Simulation summary

NbMo3S7Se (space group P3m1) by GFN1-xTB (tight binding) (remark: doubtful: it relaxed to a cell whose proportions differ from the given one's by over 8%) -> volume 17.6 Å³ per atom
Cs2KNiF6 (space group Fm-3m) by LDA+U -> net magnetic moment μ 0.10 μB per atom
L12 Pt3Ag (space group Pm-3m), -1% uniaxial strain along [110] by DFT-r2SCAN -> density 18.41 g/cm³, avg. NN distance rNN 2.781 angstrom, d_min(Ag–first shell) 2.781 angstrom, longest center-to-vertex distance in the Ag coordination polyhedron 2.812 angstrom, mean ε_trans 0.367 %
Ba3Cu (space group Cmmm) by DFT-PBEsol -> volume 48.7 Å³ per atom
C16H11IO (space group P1) by EV93 -> hole effective mass (harmonic mean over directions) 2.605 m₀
Ti2Ta5 (space group R-3m), +1% [11-20] uniaxial strain by DFT-PBEsol -> volume 17.3 Å³ per atom
CeCuHf2N4 (space group Cmcm), ε_biax = +2.4% in the (001) plane by HISS -> largest atomic spin magnetic moment 0.930 μB
α-yttrium pyrosilicate, +1% [001] uniaxial strain by r2SCAN+D3(BJ)-ATM -> calculated minimum vertical band gap 5.605 eV
Mg3HgZn4Se8 (space group P3m1), -3% biaxial strain in the (0001) plane, other dimensions held by BEEF-vdW -> energy relative to the unstrained structure 17.62 meV/atom, avg. in-plane stress (+ = tension) -3.731 GPa
delafossite cuprous aluminate (space group R-3m), +1% [1-100] uniaxial strain by DFT-HSE06 -> mean ε_trans -0.180 %
MgHg2Se3 (space group Cc) by DFT-r2SCAN -> bulk modulus K 50 GPa
Nb4Ga3Al (space group Pmm2) by DFT-PBEsol -> bulk modulus K 166 GPa
CaLaAlSn (space group Amm2) by DFT-PBEsol -> polycrystalline transverse sound velocity 2.466 km/s, Debye characteristic temperature from elastic data 265.3 K
Sr5TaSb3O15 (space group P3m1) by DFT-HSE06 -> calculated Eg 2.83 eV
La4RhAg2In (space group R-3m), +3% biaxial strain in the (0001) plane, other dimensions held by DFT-PBEsol -> calculated Eg 0.00 eV
IrCo2Ni2 (space group P4/n) by DFT-r2SCAN -> volume 11.6 Å³ per atom
NiTa2Cl12 (space group P-1), -3.6% [100] uniaxial strain by DFT-HSE06 -> net magnetic moment μ 0.13 μB per atom
Zn2MgWO6 (space group P2_1/c) by DFT-PBEsol -> hole effective mass (harmonic mean over directions) 1.532 m₀, median ħω of optical transitions 5.346 eV
TiCr2Ag9 (space group P4/mmm), same cell size and shape as TiCr2Pt9 by DFT-PBEsol -> net magnetic moment μ 0.88 μB per atom
La3Cu2Sn4 (space group C2/m) by HSEsol+SOC -> volume 25.7 Å³ per atom
BiTaSe4 (space group C2/m) by r2SCAN+D3(BJ) -> enthalpy of formation -0.60 eV atom⁻¹
HfVSi (space group P4/nmm) by DFT-HSE06 -> density of states within about 0.2 eV of the Fermi energy 0.283 states/eV per atom
titanium(III) oxyfluoride (TiOF) (space group P4_12_12) by DFT-r2SCAN -> density of states within about 0.4 eV of the Fermi energy 0.509 states/eV per atom, spin polarization near EF 98.53 %, largest atomic spin magnetic moment 0.737 μB
LaNiO2 (space group P4/mmm) by HISS -> density of states within about 0.2 eV of the Fermi energy 0.040 states/eV per atom, spin polarization near EF 73.18 %